Calculations on ZnCdTaN3 (Cm) (1 + 1 superlattice) with r2SCAN meta-GGA yield an average distance d_avg from Zn to the 4 nearest atoms of 2.091 Å and an average distance d_avg from Cd to the 4 nearest atoms of 2.245 Å. With HSE06 hybrid DFT, we obtain for Ca2ZnCdP2 (No. 10) (2:2 superlattice) an average distance d_avg from Zn to the 4 nearest atoms of 2.618 Å and an average distance d_avg from Cd to the 4 nearest atoms of 2.684 Å.